monoclinic WMoNiP3 (C2/m) by r2SCAN meta-GGA → elastic tensor component C44 107 GPa, elastic tensor component C55 103 GPa, elastic tensor component C66 151 GPa, elastic tensor component C15 42.5 GPa, elastic tensor component C25 -1.0 GPa, elastic tensor component C35 -26.5 GPa
CaNbSi2O7 (C2) by r2SCAN meta-GGA → elastic tensor component C11 296 GPa, elastic tensor component C12 104 GPa, elastic tensor component C13 116 GPa, elastic tensor component C22 205 GPa, elastic tensor component C23 134 GPa, elastic tensor component C33 195 GPa
Zr4PdAg (Cmmm) by r2SCAN meta-GGA → elastic tensor component C44 64.1 GPa, elastic tensor component C55 66.0 GPa, elastic tensor component C66 64.5 GPa
cubic La3InB (Pm-3m) by r2SCAN meta-GGA → elastic tensor component C11 75.1 GPa, elastic tensor component C12 31.9 GPa, elastic tensor component C44 27.1 GPa
monoclinic ZnSb2 (P21/c) by r2SCAN+rVV10 → elastic tensor component C11 73.3 GPa, elastic tensor component C12 36.2 GPa, elastic tensor component C13 31.7 GPa, elastic tensor component C22 82.8 GPa, elastic tensor component C23 20.2 GPa, elastic tensor component C33 88.7 GPa
monoclinic PtGeAs (P21/c) by r2SCAN meta-GGA → elastic tensor component C44 70.7 GPa, elastic tensor component C55 70.0 GPa, elastic tensor component C66 92.1 GPa, elastic tensor component C15 10.1 GPa, elastic tensor component C25 -17.0 GPa, elastic tensor component C35 -35.3 GPa
C14H6Dy2K2O18 (P-1) by r2SCAN+rVV10 → elastic tensor component C11 91.6 GPa, elastic tensor component C12 27.3 GPa, elastic tensor component C13 17.8 GPa, elastic tensor component C22 60.2 GPa, elastic tensor component C23 19.5 GPa, elastic tensor component C33 78.0 GPa
orthorhombic Zr3Rh (Cmcm) by r2SCAN meta-GGA → elastic tensor component C11 156 GPa, elastic tensor component C12 88.3 GPa, elastic tensor component C13 90.7 GPa, elastic tensor component C22 129 GPa, elastic tensor component C23 103 GPa, elastic tensor component C33 150 GPa
Na2SiAs2 (Ibam) by r2SCAN meta-GGA → elastic tensor component C11 38.3 GPa, elastic tensor component C12 34.5 GPa, elastic tensor component C13 13.4 GPa, elastic tensor component C22 50.8 GPa, elastic tensor component C23 8.9 GPa, elastic tensor component C33 69.1 GPa
Ti3Mo2Co (P4/mmm) by r2SCAN meta-GGA → elastic tensor component C11 233 GPa, elastic tensor component C12 157 GPa, elastic tensor component C13 122 GPa, elastic tensor component C33 272 GPa, elastic tensor component C44 26.0 GPa, elastic tensor component C66 29.1 GPa
triclinic Y13Co2 (P-1) by r2SCAN meta-GGA → elastic tensor component C44 27.1 GPa, elastic tensor component C55 22.8 GPa, elastic tensor component C66 22.7 GPa, elastic tensor component C14 4.6 GPa, elastic tensor component C15 -3.3 GPa, elastic tensor component C16 4.1 GPa
orthorhombic V3Mn2Al3 (Immm) by r2SCAN meta-GGA → elastic tensor component C11 229 GPa, elastic tensor component C12 12.4 GPa, elastic tensor component C13 88.5 GPa, elastic tensor component C22 247 GPa, elastic tensor component C23 75.4 GPa, elastic tensor component C33 155 GPa